First-principles data

Crystal	Symmetry	System	Functional	Bader charge of the Na atom (defect charge -1) [e]
galena (PbS)	Fm-3m	sodium at the lead position	r2SCAN+rVV10	0.86